| crystal | symmetry | system | theory | E$_{vac}$ − E$_F$ [eV] |
|---|---|---|---|---|
| AuSb$_2$S$_2$ | P2$_1$/m, No. 11 | two-dimensional crystal, 1L nanosheet | r2SCAN+SOC | 5.48 |